DFT results

| crystal | symmetry | system | method | result |
|---|---|---|---|---|
| LaLuAl2O6 | I-42m | - | SevenNet-l3i5 (machine-learned potential) | volume 10.6 Å³ per atom |
| rhombohedral HfNbCSi | #160 | - | r2SCAN meta-GGA | lattice constant a 3.237 Å; lattice parameter c 19.55 Å; density 8.745 g/cm^3; mean nearest-neighbour (NN) spacing 2.350 Å |
| CoNi3Pt8 | Pm-3m | - | DFT (PBEsol) | ΔH<sub>f</sub> 0.28 eV atom⁻¹ |
| 1T-CrS<sub>2</sub> | - | biaxially strained by +1.6% in the (0001) plane | rev-vdW-DF2 | lattice constant a 3.363 Å; lattice parameter c 5.228 Å; density 3.766 g/cm^3; mean nearest-neighbour (NN) spacing 2.350 Å; smallest first-neighbour distance of sulfur 2.350 Å; longest S–neighbour distance in the first coordination sphere 2.350 Å |
| tetragonal MnFe<sub>2</sub>PtNi<sub>8</sub> | #99 | - | WC | DOS within ~0.4 eV of E<sub>F</sub> 0.848 states/eV per atom; spin polarization near E<sub>F</sub> -40.28 %; maximum spin magnetic moment on a single atom 3.270 μ_B |
| orthorhombic Ni<sub>6</sub>In<sub>2</sub>BiSb | #25 | +1% (100) biaxial strain, out-of-plane dimension fixed | r2SCAN meta-GGA | DOS within ~0.2 eV of E<sub>F</sub> 0.568 states/eV per atom; energy relative to the unstrained structure 2.601 meV/atom; average of the two in-plane principal stresses (tension taken as positive) 2.598 GPa |
| LiNiSn2O6 | C2/c | - | PBE+U | volume 12.8 Å³ per atom |
| tetragonal LaYGa<sub>2</sub>O<sub>6</sub> | #123 | P = 6 GPa | DFT (PBE) | volume 11.3 Å³ per atom |